Computed values

[DFT (r2SCAN)] ZrTaNi6 (P-6m2, #187): worst-axis ρ_0λ = 34.5 ×10⁻¹⁶ Ω m²
[DFT (r2SCAN)] Ni5Al (Cmmm, #65): calculated band gap = 0.0 eV
[DFT (r2SCAN)] SrNiRuP2 (I-4m2, #119): log-log slope of magnetic moment versus volume = 3.86, K = 86.7 GPa
[r2SCAN+U] CoV5(PO4)6 (P1, #1): Co magnetic moment = 2.60 μB
[DFT (r2SCAN)] BiIrO4 (C2/c, #15): C46 = -17.6 GPa
[DFT (r2SCAN)] AlZr3N2 (P63/mmc): V_zz(Al) = -4.79 ×10²¹ V/m², quadrupole asymmetry parameter for aluminum = 0.00, Al NQCC (absolute value) = 17.0 MHz, highest-frequency Al NQR line = 5.10 MHz, V_zz(N) = -0.31 ×10²¹ V/m², quadrupole asymmetry parameter for nitrogen = 0.00
[DFT (r2SCAN)] Ti2TaRh5 (Pbam, #55): worst-axis ρ_0λ = 38.8 ×10⁻¹⁶ Ω m²
[DFT (r2SCAN)] Ag5Al7 (Pmm2, #25): CIE L* = 91, a* = 0.00, b* coordinate in CIELAB colour space = 1, CIE 1976 a,b chroma = 1
[DFT (r2SCAN)] La2Ga3Ge (Pmm2, #25): formation energy per atom = -0.8 eV per atom
[DFT (r2SCAN)] Ta2Co2Au (P4/mbm, #127): Co NQCC (absolute value) = 62.0 MHz, highest-frequency Co NQR line = 13.1 MHz
[DFT (r2SCAN)] Mg2HgCdS4 (I-42m, #121): formation energy per atom = -1.1 eV per atom
[DFT (r2SCAN)] CaLa3Ag4 (P4/mmm): 5d-projected electron count per La site in the occupied bands = 2.4, centroid of the occupied La 5d PDOS (E_F = 0) = -1.68 eV, 4f-projected electron count per La site in the occupied bands = 0.1, centroid of the occupied La 4f PDOS (E_F = 0) = -1.58 eV, 4d-projected electron count per Ag site in the occupied bands = 9.8, centroid of the occupied Ag 4d PDOS (E_F = 0) = -5.03 eV
[r2SCAN+rVV10] BPN3H9 (P2_1/c, #14): formation energy per atom = -0.3 eV per atom
[DFT (r2SCAN)] WNi8Ir2 (P-1, #2): formation energy per atom = 0.0 eV per atom
[r2SCAN+rVV10] AuSb3Se3 (P21/m): 5d-projected electron count per Au site in the occupied bands = 9.6, centroid of the occupied Au 5d PDOS (E_F = 0) = -5.19 eV, 5s-projected electron count per Sb site in the occupied bands = 1.8, centroid of the occupied Sb 5s PDOS (E_F = 0) = -9.01 eV, 5p-projected electron count per Sb site in the occupied bands = 2.9, centroid of the occupied Sb 5p PDOS (E_F = 0) = -3.92 eV
[r2SCAN+U+rVV10] RbAg2VBr6 (P1, #1): density of states effective mass for electrons = 2.6 m_0, effective density of states in the conduction band at room temperature = 1e+20 cm⁻³, ΔE to next CB (same spin) = 1.18 eV, exchange splitting between the conduction band minima of the two spin channels = 1.36 eV, valence-band hole effective mass = 1.3 m_0, hole DOS effective mass = 1.7 m_0